DFT results

Crystal	Symmetry	Case	Functional	Calculated band gap [eV]
ordered Mg$_{0.8}$Zn$_{0.2}$Se	R3m, no. 160	+3% uniaxial strain along [1-100]	HSE06 hybrid DFT	2.84